Simulation summary

Formula; Symmetry; System; Theory; Isomer shift against CaSnO3 or SnO2 (Sn) [mm/s]; Quadrupole splitting (Sn) [mm/s]; Field gradient Vzz (Sn) [×10²¹ V/m²]; Field gradient's asymmetry (Sn)
Cs₂Bi₂SnS₆; C2/m; 119Sn Mössbauer effect; r²SCAN+rVV10; 1.06; 0.18; -2.15; 0.28